Computed values

* MnTlLi2Br6 (P-1), (100) surface, thickness t = 15.6 Å: HSEsol net moment 0.40 μB/atom
* Sn2VTi2S10 (C2/m), two-dimensional (2D) nanosheet, 1 monolayer: HSE06+D3(BJ) net moment 0.07 μB/atom
* Sr3HfFe2O9 (P-3m1): LDA net moment 0.44 μB/atom
* Zn3Ni4Mn2 (C2/m): LDA net moment 0.82 μB/atom
* RuNdAsO (P4/nmm): PBEsol+SOC net moment 0.75 μB/atom
* paramontroseite VO2, (100) surface, thickness t = 9.3 Å: PBEsol net moment 0.33 μB/atom
* ZnNi2SrF8 (Cmmm), (010) surface, thickness t = 10.5 Å: HSEsol net moment 0.33 μB/atom
* FeCo4Al3 (P4/mmm): LDA net moment 0.62 μB/atom